- Lu3In5 (space group Cmmm): HSE06 calculated band gap 0.0 eV
- ordered BaInAs₀.₇₅P₀.₂₅ (space group Pm): rMS-RPBEl (remark: doubtful: it includes the strain energy of another functional's geometry) formation energy -0.8 eV/atom
- Li₂NiO₆I (space group R3), neutral Ni vacancy defect (VNi), 40-atom supercell, elemental reference states: PBEsol formation energy 3.8 eV
- MgCuO2 (space group Cmme), Au substituting for Cu, 1 in 8: HSE06 (remark: doubtful: the cells may differ in a second way, such as a distortion that only some of them made, so their differences needn't come from the stated change) density of states within about 0.4 eV of the Fermi level 0.101 states/eV per atom
- (010)-oriented H₂PbAlO₂F₃ surface (space group P1̄), 11.6-Å-thick slab: HSE12+SOC (remark: doubtful: it includes the strain energy of another functional's geometry) surface energy 0.5 J/m2
- indium gallium telluride (InGaTe₅) (space group Cmc2₁): TPSSh calculated band gap 1.4 eV
- Ti3MoPt (space group Cmcm): PBEsol density of states within about 0.2 eV of the Fermi level 0.700 states/eV per atom, shear modulus (Hill average) 89.94 GPa, Young's modulus (Hill average) 232.4 GPa, Poisson's ratio (Hill average) 0.292, longitudinal speed of sound in a polycrystal 5.675 km/s, transverse speed of sound in a polycrystal 3.077 km/s
- (001)-oriented cubic calcium zirconium hexafluoride surface, 12.8-Å-thick slab: N12 ionization potential 9.5 eV
- V7Ir (space group I4/mmm), neutral Ir vacancy, 32-atom cell: HISS density of states within about 0.4 eV of the Fermi level 0.733 states/eV per atom
- scandium zirconium oxide (Sc₂ZrO) (space group Cmmm), (100) surface, 4.8-Å-thick slab: MVS work function 3.6 eV
- cesium magnesium cadmium arsenide (CsMg₃CdAs₃) (space group Pmm2), neutral As on the Mg site (AsMg) (site 1 of 3), supercell of 32 atoms: PBEsol (remark: doubtful: the moment doesn't fit the electron count, so bands are partly filled on this k-mesh) net spin moment of the cell 0.756 μB, largest spin moment on one atom 0.176 μB
- silver copper tin sulfide (Ag₂CuSnS₄) (space group I4̄), neutral Sn self-interstitial (Snᵢ), supercell of 32 atoms: PBEsol density of states within about 0.4 eV of the Fermi level 0.327 states/eV per atom
- triniobium octabromide, neutral Br vacancy defect (VBr) (site 3 of 4) in a sheet, supercell of 33 atoms: r²SCAN height between the outermost atoms 3.913 Å, mean outward shift of the defect site's first shell of neighbours 0.171 Å, largest shift of a host atom 0.185 Å
- indium pyrosilicate (space group C2/m), substitutional Se on the In site (SeIn), substitution level 1/6: r²SCAN substitution energy 5.9 eV
- ordered Ba₀.₅Ca₀.₅Te₂ (space group P4/nbm): r²SCAN formation energy -1.3 eV/atom
- full-Heusler FeCo₂Ge, substitutional Sn on the Co site (SnCo), substitution level 1/16: r²SCAN density of states within about 0.4 eV of the Fermi level 0.471 states/eV per atom, spin polarisation near the Fermi level -42.37 %, net spin moment of the cell 48.4 μB, largest spin moment on one atom 3.207 μB